DFT results

When Rb2LiNpS4 [P2/m] is calculated with r²SCAN+rVV10 shifted to the HSE06 gap, the refractive index at long wavelengths is 2.35, the electronic permittivity is 5.54, the refractive index at 589 nm is 3.54, the birefringence at long wavelengths is 0.373, the birefringence at 589 nm is 2.547 and the onset of direct absorption at 1 per μm is 1.85 eV. When CH2ClI [Pna21] is calculated with r²SCAN+rVV10 shifted to the HSE06 gap, the refractive index at long wavelengths is 1.82, the electronic permittivity is 3.33, the refractive index at 589 nm is 1.87, the birefringence at long wavelengths is 0.187, the birefringence at 589 nm is 0.212 and the Abbe number is 27.